{"compound": "NbFeNi₂", "space_group": "I4/mmm", "system": "substitutional Zr impurity at the Nb site (ZrNb), substituted fraction x = 1/9", "method": "DFT (PBEsol)", "density of states within about 0.4 eV of the Fermi level [states/eV per atom]": 0.800, "spin polarisation near the Fermi level [%]": -48.12, "net spin moment of the cell [μB]": 16.27, "largest spin moment on one atom [μB]": 1.798}
{"compound": "rock-salt ScS", "space_group": "Fm-3m", "system": "Na substituting for Sc, 1 in 16", "method": "DFT (PBEsol)", "density of states within about 0.4 eV of the Fermi level [states/eV per atom]": 0.484}
{"compound": "ZnGeH₆", "space_group": "R-3", "system": "substitutional Cu impurity at the Zn site (CuZn), substituted fraction x = 1/4", "method": "MS-B86bl", "density of states within about 0.4 eV of the Fermi level [states/eV per atom]": 0.104}
{"compound": "MgLa3Al2", "space_group": "P-3m1", "system": "Sr substituting for La (next to 4 Al and 4 Mg), 1 in 18", "method": "hybrid DFT (HSE06)", "density of states within about 0.4 eV of the Fermi level [states/eV per atom]": 0.557}